| Compound | Space group | Functional | Result |
|---|---|---|---|
| BaRhGa4 | Pmma | r2SCAN | closest Rh–Ga contact distance 2.36 Å; closest Ba–Ga contact distance 3.34 Å |
| La4CoBi2 | I4/mmm | r2SCAN+rVV10 | closest La–Co contact distance 2.49 Å; closest La–Bi contact distance 3.36 Å |
| Au6Zn2Ga | C2/m | r2SCAN | closest Au–Ga contact distance 2.61 Å; closest Au–Zn contact distance 2.71 Å |
| La10Sn3Ge3 | P-62m | r2SCAN | d_NN(La–La) 3.09 Å; closest La–Ge contact distance 3.14 Å; closest La–Sn contact distance 3.20 Å |